Compound	Space group	Case	Method	Remark	Result
B20-type RhGe	-	relaxed using the r2SCAN functional	PBEsol + Boltzmann transport with a constant mean free path	the same calculation in r2SCAN missed its lab check; the mean Hall coefficient's sign depends on the scattering that is assumed	ordinary low-field Hall coefficient RH at 295 K (negative for electrons) 18.4 ×10⁻¹⁰ m³/C
Rh₃Se₈	R3̄	relaxed using the r2SCAN functional	HSE06 + Boltzmann transport with a constant mean free path	the same calculation in r2SCAN missed its lab check; so anisotropic that a polycrystal's value can lie far from the mean	ordinary Hall coefficient R0 at 295 K in a weak field parallel to a (negative for electron-like carriers) -17.7 ×10⁻¹⁰ m³/C; ordinary Hall resistivity per unit field ρH/B at 295 K for weak B along c (negative for electron-like conduction) -12.5 ×10⁻¹⁰ m³/C; orientation-averaged normal Hall coefficient at 295 K (low field, negative for n-type conduction) -15.9 ×10⁻¹⁰ m³/C
LaPdPb	P6̄2m	relaxed using the r2SCAN functional	HSE06 + Boltzmann transport with a constant relaxation time	the same calculation in r2SCAN missed its lab check on Hall coefficients for a constant mean free path; so anisotropic that a polycrystal's value can lie far from the mean	ordinary Hall coefficient R0 at 295 K in a weak field parallel to a (negative for electron-like carriers) 6.36 ×10⁻¹⁰ m³/C; ordinary Hall resistivity per unit field ρH/B at 295 K for weak B along c (negative for electron-like conduction) -12.8 ×10⁻¹⁰ m³/C; orientation-averaged normal Hall coefficient at 295 K (low field, negative for n-type conduction) -0.040 ×10⁻¹⁰ m³/C
Nb₇P₄	C2/m	relaxed using the r2SCAN functional, b the shortest axis and a the longest	r2SCAN+SOC + Boltzmann transport with a constant mean free path	the same calculation in r2SCAN missed its lab check	orientation-averaged normal Hall coefficient at 295 K (low field, negative for n-type conduction) -2.77 ×10⁻¹⁰ m³/C
ZrAu₃	Pmmn	r2SCAN-relaxed structure, a < c < b	LAK + Boltzmann transport with a constant relaxation time	the same calculation in r2SCAN missed its lab check on Hall coefficients for a constant mean free path; the mean Hall coefficient's sign depends on the scattering that is assumed; so anisotropic that a polycrystal's value can lie far from the mean	ordinary Hall coefficient R0 at 295 K in a weak field parallel to a (negative for electron-like carriers) -3.36 ×10⁻¹⁰ m³/C; initial slope dρ_H/dB of the ordinary Hall resistivity for B ∥ b at 295 K (negative if electron-like) -1.24 ×10⁻¹⁰ m³/C; ordinary Hall resistivity per unit field ρH/B at 295 K for weak B along c (negative for electron-like conduction) -0.636 ×10⁻¹⁰ m³/C; orientation-averaged normal Hall coefficient at 295 K (low field, negative for n-type conduction) -1.74 ×10⁻¹⁰ m³/C
CrB-type NbB	Cmcm	r2SCAN structure, axes c < a < b	r2SCAN+SOC + Boltzmann transport with a constant mean free path	the same calculation in r2SCAN missed its lab check	ordinary Hall coefficient R0 at 295 K in a weak field parallel to a (negative for electron-like carriers) -5.38 ×10⁻¹⁰ m³/C; initial slope dρ_H/dB of the ordinary Hall resistivity for B ∥ b at 295 K (negative if electron-like) -3.85 ×10⁻¹⁰ m³/C; ordinary Hall resistivity per unit field ρH/B at 295 K for weak B along c (negative for electron-like conduction) -8.47 ×10⁻¹⁰ m³/C; orientation-averaged normal Hall coefficient at 295 K (low field, negative for n-type conduction) -5.90 ×10⁻¹⁰ m³/C
TiBe	Pm-3m	r2SCAN structure	r2SCAN + Boltzmann transport with a constant mean free path	this method missed its lab check	ordinary low-field Hall coefficient RH at 295 K (negative for electrons) 14.4 ×10⁻¹⁰ m³/C
Pt₂NiGe	Fmmm	r2SCAN-optimized geometry with lattice parameters a < b < c	HSE06 + Boltzmann transport with a constant mean free path	the same calculation in r2SCAN missed its lab check; the mean Hall coefficient's sign depends on the scattering that is assumed	ordinary Hall coefficient R0 at 295 K in a weak field parallel to a (negative for electron-like carriers) 4.01 ×10⁻¹⁰ m³/C; initial slope dρ_H/dB of the ordinary Hall resistivity for B ∥ b at 295 K (negative if electron-like) 3.76 ×10⁻¹⁰ m³/C; ordinary Hall resistivity per unit field ρH/B at 295 K for weak B along c (negative for electron-like conduction) -0.046 ×10⁻¹⁰ m³/C; orientation-averaged normal Hall coefficient at 295 K (low field, negative for n-type conduction) 2.57 ×10⁻¹⁰ m³/C
TaTe4	P4/mcc	r2SCAN structure	r2SCAN+SOC + Boltzmann transport with a constant relaxation time	the same calculation in r2SCAN missed its lab check on Hall coefficients for a constant mean free path; without dispersion, so weakly bound layers or chains may lie too far apart; so anisotropic that a polycrystal's value can lie far from the mean	ordinary Hall coefficient R0 at 295 K in a weak field parallel to a (negative for electron-like carriers) -5.84 ×10⁻¹⁰ m³/C; ordinary Hall resistivity per unit field ρH/B at 295 K for weak B along c (negative for electron-like conduction) -37.2 ×10⁻¹⁰ m³/C; orientation-averaged normal Hall coefficient at 295 K (low field, negative for n-type conduction) -16.3 ×10⁻¹⁰ m³/C
ZrGeSb	P4/nmm	relaxed using the r2SCAN functional	LAK + Boltzmann transport with a constant mean free path	the same calculation in r2SCAN missed its lab check; a component's sign depends on the scattering that is assumed; so anisotropic that a polycrystal's value can lie far from the mean	ordinary Hall coefficient R0 at 295 K in a weak field parallel to a (negative for electron-like carriers) 3.41 ×10⁻¹⁰ m³/C; ordinary Hall resistivity per unit field ρH/B at 295 K for weak B along c (negative for electron-like conduction) 3.93 ×10⁻¹⁰ m³/C; orientation-averaged normal Hall coefficient at 295 K (low field, negative for n-type conduction) 3.58 ×10⁻¹⁰ m³/C
Li₂BaMg₂Ge₂	R3̄m	relaxed using the r2SCAN functional	LAK + Boltzmann transport with a constant relaxation time	the same calculation in r2SCAN missed its lab check on Hall coefficients for a constant mean free path; its Fermi surface is small, so slight doping could change this greatly	ordinary Hall coefficient R0 at 295 K in a weak field parallel to a (negative for electron-like carriers) -259 ×10⁻¹⁰ m³/C; ordinary Hall resistivity per unit field ρH/B at 295 K for weak B along c (negative for electron-like conduction) 398 ×10⁻¹⁰ m³/C; orientation-averaged normal Hall coefficient at 295 K (low field, negative for n-type conduction) -40.0 ×10⁻¹⁰ m³/C
fluorite-type CoSi₂	Fm3̄m	relaxed using the r2SCAN functional	LAK + Boltzmann transport with a constant relaxation time	the same calculation in r2SCAN missed its lab check on Hall coefficients for a constant mean free path	ordinary low-field Hall coefficient RH at 295 K (negative for electrons) 2.37 ×10⁻¹⁰ m³/C